{"formula": "H (hydrogen)", "sg": "Pa-3", "xc": "G0W0+BSE", "binding energy of the lowest Q = 0 exciton [eV]": 3.372, "optical gap (lowest bright exciton) [eV]": 12.53, "index of refraction at 589 nm (excitons included)": 1.272, "measured": "H2 (solid, P63/mmc): refractive index 1.13 (at 514 nm, 4.4 K, parahydrogen)"}
{"formula": "β-strontium carbodiimide", "xc": "HSE06+BSE", "binding energy of the lowest Q = 0 exciton [eV]": 1.331, "index of refraction at 589 nm (excitons included)": 1.925}